First-principles data

[B3LYP-D4/C-PCM with no outer waters] C2H3O2 monoanion in an aqueous medium, singlet; ligand, in any protonation state: acetate: zero-point energy = 126.5 kJ/mol
[LDA] wurtzite-structure Al0.75Sc0.25N with 33.3% of its cation sites occupied by Ga, cell and ions relaxed to zero stress, single Al20Ga16Sc12N48 SQS cell: lattice constant a = 3.215 Å, lattice constant c = 5.051 Å
[HSE06] hexagonal La2O3 (P-3m1, #164), vacancy–C defect pair (V_O–C_O), in the lowest-energy configuration along its migration path (remark: a rival form or path lies close; not checked against measurements): lowest principal value of the elastic dipole (positive if it expands the crystal) (charge 0) = 3.9 eV, middle principal value of the elastic dipole (positive if it expands the crystal) (charge 0) = 7.6 eV, highest principal value of the elastic dipole (positive if it expands the crystal) (charge 0) = 8.5 eV
[PBEsol (partly with r²SCAN force constants) + T-matrix and Boltzmann transport] 3C-SiC (F-43m), O on C's site, charge +2, no free-carrier scattering (remark: the same calculation in r2SCAN missed its lab check on dopants that give free carriers; the defect's scattering is probably a little low; may not be converged in the phonon mesh): lattice thermal conductivity at 300 K (1e17 defects/cm³) = 482 W/(m K), lattice thermal conductivity at 300 K (1e18 defects/cm³) = 476 W/(m K), lattice thermal conductivity at 300 K (1e19 defects/cm³) = 430 W/(m K), lattice thermal conductivity at 300 K (1e20 defects/cm³) = 280 W/(m K), lattice thermal conductivity at 300 K (1e21 defects/cm³) = 134 W/(m K)